* HfNb$_{2}$In intermetallic (P4/mmm): HSE (remark: doubtful: it includes the strain energy of another functional's geometry) ΔH$_{f}$ -0.07 eV per atom
* TaW$_{2}$Cu intermetallic (Fm$\bar{3}$m): r²SCAN ΔH$_{f}$ 0.47 eV per atom